compound & space group & functional & result & observed \\
\hline
Rb$_{3}$CrF$_{7}$ & P4/mbm & r2SCAN+U shifted to the HSE06 gap & refractive index at 589 nm (across c) 1.53; refractive index at 589 nm (along c) 1.56 & - \\
tetragonal DyPS4 & I41/acd, No. 142 & r2SCAN shifted to the HSE06 gap & refractive index at 589 nm (across c) 2.45; refractive index at 589 nm (along c) 2.51 & - \\
NbTcO$_{4}$ & I4$_{1}$md & r2SCAN shifted to the HSE06 gap & refractive index at 589 nm (across c) 3.96; refractive index at 589 nm (along c) 3.60 & - \\
BiMnFeAmO$_{6}$ & P2$_{1}$ & r2SCAN+U shifted to the HSE06 gap & refractive index at 589 nm (at 28° from c) 2.89; refractive index at 589 nm (at 29° from a) 2.94; refractive index at 589 nm (along b) 3.03 & - \\
KPbBiBr$_{6}$ & P-31c & r2SCAN shifted to the HSE06 gap + spin-orbit coupling & refractive index at 589 nm (across c) 2.26; refractive index at 589 nm (along c) 2.21 & - \\
Lu2Ge2O7 & C2/m & r2SCAN shifted to the HSE06 gap & refractive index at 589 nm (at 6° from c) 1.79; refractive index at 589 nm (along b) 1.81; refractive index at 589 nm (nearly perpendicular to the bc plane) 1.82 & - \\
CaLa$_{2}$Cu$_{2}$O$_{7}$ & I4/mmm & r2SCAN shifted to the HSE06 gap & refractive index at 589 nm (across c) 4.75; refractive index at 589 nm (along c) 3.66 & - \\
SrCoF4 & P21 & r2SCAN+U shifted to the HSE06 gap & refractive index at 589 nm (perpendicular to the ab plane) 1.50; refractive index at 589 nm (along b) 1.51; refractive index at 589 nm (along a) 1.53 & SrCoF4 (phase not stated): refractive index = 1.477 (at 589 nm, least principal value) \\
C$_{6}$H$_{11}$BrN$_{2}$O & P-1 & r2SCAN+rVV10 shifted to the HSE06 gap & refractive index at 589 nm (at 10° from a) 1.59; refractive index at 589 nm (at 43° from b) 1.82; refractive index at 589 nm (at 24° from c) 1.96 & - \\
CuReO$_{4}$ & I4$_{1}$cd & r2SCAN shifted to the HSE06 gap & refractive index at 589 nm (across c) 2.69; refractive index at 589 nm (along c) 2.78 & - \\
In$_{2}$SiS$_{3}$ & P-1 & r2SCAN+rVV10 shifted to the HSE06 gap & refractive index at 589 nm (at 36° from a) 3.07; refractive index at 589 nm (at 23° from b) 3.42; refractive index at 589 nm (at 49° from c) 3.81 & - \\
C$_{26}$H$_{20}$N$_{6}$O$_{12}$ & P-1 & r2SCAN+rVV10 shifted to the HSE06 gap & refractive index at 589 nm (along a) 1.58; refractive index at 589 nm (at 41° from c) 1.99; refractive index at 589 nm (at 45° from b) 2.02 & - \\
Rb$_{2}$Sc$_{2}$HfTe$_{6}$ & C2/m & r2SCAN+rVV10 shifted to the HSE06 gap & refractive index at 589 nm (perpendicular to the ab plane) 2.80; refractive index at 589 nm (along a) 3.75; refractive index at 589 nm (along b) 3.75 & - \\
SnGe$_{2}$F$_{8}$ & C2/m & r2SCAN+rVV10 shifted to the HSE06 gap & refractive index at 589 nm (perpendicular to the ab plane) 1.62; refractive index at 589 nm (along a) 1.70; refractive index at 589 nm (along b) 1.71 & - \\
C18H14ClNO4 & P-1 & r2SCAN+rVV10 shifted to the HSE06 gap & refractive index at 589 nm (at 53° from b) 1.64; refractive index at 589 nm (at 38° from b) 1.87; refractive index at 589 nm (at 34° from a) 1.89 & - \\
NaAgCu$_{2}$F$_{8}$ & I-4 & r2SCAN shifted to the HSE06 gap & refractive index at 589 nm (across c) 0.88; refractive index at 589 nm (along c) 1.37 & - \\